First-principles data

* FeNiCa2O6 (C2/m, monoclinic): r2SCAN+U formation energy -1.99 eV per atom
* FeNiMgLaO6 (Pc, monoclinic): r2SCAN+U formation energy -2.18 eV per atom
* CoLi2Na2TeO6 (C2, monoclinic): r2SCAN+U Curie Weiss temperature -2.4 K
* RuLa3Si3 (C2/m, monoclinic): DFT (r2SCAN) states at the Fermi level 0.42 per eV per atom